DFT results

compound	symmetry	case	theory	remark	result
AgCuCdSnSe4	I-4	Mg on Cu's site, in the growth that favours it most	r²SCAN+rVV10 with HSE06 band edges	-	formation energy at the VBM for charge state +1 -0.16 eV; formation energy at the VBM for charge state 0 0.45 eV
NaAs	P2$_{1}$2$_{1}$2$_{1}$	neutral point defect V$_{\mathrm{Na}}$, site 4a at 0.15 0.34 0.79, Na-rich	r2SCAN meta-GGA	-	ΔE$_{f}$ without atomic relaxation 1.73 eV
TiRhSi	Pnma	(Rh_Ti + Ti_Rh) defect complex, charge: 0	r2SCAN meta-GGA	-	energy cost of swapping two nearby atoms 1.42 eV
CaAgSbTe$_{3}$	P2$_{1}$/m	point defect Co$_{\mathrm{Sb}}$	r²SCAN+rVV10 with HSE06 band edges	further charges may be stable	zero-phonon energy for hole capture at a centre of charge -2 0.66 eV; Franck–Condon shift for hole capture at charge -2 0.25 eV; average phonon energy for hole capture in charge state -2 12 meV; Huang–Rhys factor S (lower bound, hole capture, q = -2) 20.8; classical activation barrier to radiationless hole capture at a centre of charge -2 0.17 eV; photoluminescence peak energy for radiative recombination of a valence-band hole with the defect in charge state -2 0.41 eV
HoNiAl$_{2}$	Cmcm	(100) surface plane, outermost layer HoNiAl$_{2}$, subsurface HoNiAl$_{2}$	r2SCAN meta-GGA	-	isotropic part of the surface stress tensor (positive for tension) 2.1 N/m
Mg2HgCdSe4	I-42m	Li on Cd's site	r²SCAN+rVV10 with HSE06 band edges	-	trap level E$_{t}$ − E$_{v}$ (1+/0) 0.31 eV; trap depth E$_{c}$ − E$_{t}$ (1+/0) 1.67 eV; trap level E$_{t}$ − E$_{v}$ (0/1-) 0.40 eV; trap depth E$_{c}$ − E$_{t}$ (0/1-) 1.58 eV
Gd2Au5Al10Si2	I4/mmm	(101) surface, ending in Al over Au and Si	r2SCAN meta-GGA	-	Gd magnetic moment (topmost sites, within atomic spheres) 7.15 Bohr magnetons
PrAgPb	P6$_{3}$mc	(10$\bar{1}$2) surface plane, outermost layer Ag, subsurface Pb and 2 Pr and, on the other side, outermost layer Pb, subsurface Ag and 2 Pr	r2SCAN meta-GGA	-	mean surface energy γ 0.93 J m⁻²; isotropic part of the mean tensile surface stress 0.7 N/m
BaMg2Bi2	P-3m1	(0001) surface, ending in Mg over Bi	r²SCAN+rVV10	-	surface energy σ 0.63 J m⁻²
rhombohedral LaAlO$_{3}$	-	N$_{\mathrm{O}}$–Ca$_{\mathrm{La}}$	HSE06 hybrid DFT	the host may rearrange around Ca_La–N_O(+1)	total magnetic moment in charge state +1 1 Bohr magnetons
ThOTe	P4/nmm	(001) surface plane, outermost layer Te, subsurface Th, from the bulk band edges	r2SCAN meta-GGA	-	E$_{vac}$ − E$_{VBM}$ 5.80 eV
chalcopyrite InGaSb$_{2}$	-	(110) surface plane, outermost layer Sb, subsurface InGa, from the bulk band edges	r²SCAN+rVV10	-	E$_{vac}$ − E$_{VBM}$ 4.67 eV
KCeSiS$_{4}$	P2$_{1}$/m	neutral point defect V$_{\mathrm{S}}$, site 4f at 0.5 0.0 0.23, S-rich	r²SCAN+rVV10	-	ΔE$_{f}$ without atomic relaxation 3.50 eV; total moment difference (final − initial) 0.0 Bohr magnetons
fcc Ir	Fm$\bar{3}$m	dilute solid solution of bismuth	r2SCAN meta-GGA	it replaces Ir	solution enthalpy referenced to the pure solute element 2.94 eV; enthalpy of dissolution per solute atom at saturation 3.02 eV; change in volume on solute incorporation 8.3 Å³ per solute atom; vacancy–solute binding energy at the most strongly binding neighbor site 0.71 eV
Ra$_{2}$B$_{5}$O$_{9}$I	Pnn2	point defect I$_{\mathrm{O}}$, site 4c at 0.06 0.28 0.42	HSE06 hybrid DFT	-	trap level E$_{t}$ − E$_{v}$ (1+/0) 4.01 eV; trap depth E$_{c}$ − E$_{t}$ (1+/0) 1.33 eV; trap level E$_{t}$ − E$_{v}$ (0/1-) 4.51 eV; trap depth E$_{c}$ − E$_{t}$ (0/1-) 0.84 eV
α-quartz GeO$_{2}$	-	migration of the zinc interstitial, doubly positive	r2SCAN meta-GGA	-	migration energy along [0 0 1] 0.20 eV; three-dimensional diffusion barrier (upper limit) 1.42 eV
SrMg$_{2}$Ir	Cmcm	(010) surface plane, outermost layer Sr, subsurface 2 Mg	r2SCAN meta-GGA	-	surface energy σ 0.61 J m⁻²
AgBi$_{0.75}$In$_{0.25}$Se$_{2}$	R$\bar{3}$m	statistically disordered mixed crystal	r2SCAN meta-GGA	-	mean In–Se NN distance 2.82 Å; mean Bi–Se NN distance 2.95 Å
monoclinic HfO$_{2}$	P2$_{1}$/c	Sn$_{\mathrm{Hf}}$–Nb$_{\mathrm{Hf}}$	r2SCAN meta-GGA	-	metastable trap level E$_{t}$ − E$_{v}$ (0/1-) 3.80 eV; metastable trap level E$_{t}$ − E$_{v}$ (1-/2-) 3.73 eV
CuAu-ordered GaAlAs$_{2}$	P$\bar{4}$m2	point defect V$_{\mathrm{Al}}$	HSE06 hybrid DFT	further charges may be stable	trap level E$_{t}$ − E$_{v}$ (1-/2-) 0.86 eV; trap depth E$_{c}$ − E$_{t}$ (1-/2-) 0.98 eV; trap level E$_{t}$ − E$_{v}$ (2-/3-) 1.14 eV; trap depth E$_{c}$ − E$_{t}$ (2-/3-) 0.71 eV
Sr2ZnGe2O7	P-421m	(100) surface, ending in half a plane of ZnO over O	r2SCAN meta-GGA	-	occupied surface-state energy referenced to the valence band top 0.36 eV; bulk CBM minus lowest unoccupied surface-state energy 0.24 eV; isotropic part of the surface stress tensor (positive for tension) 0.0 N/m
La$_{3}$Mn$_{2}$Sb$_{3}$O$_{14}$	R$\bar{3}$m	neutral point defect V$_{\mathrm{Sb}}$, Sb-rich	r²SCAN+U	-	total moment difference (final − initial) 5 Bohr magnetons
Sr$_{4}$CaMn$_{2}$O$_{6}$S$_{2}$	P$\bar{4}$m2	neutral point defect V$_{\mathrm{O}}$, site 2g at 0 0.5 0.57, O-rich	r2SCAN meta-GGA	-	defect formation enthalpy ΔH$_{f}$ 4.03 eV
MgIr$_{2}$O$_{6}$	P4$_{2}$/mnm	-	r2SCAN meta-GGA	-	volume 10.5 A^3/atom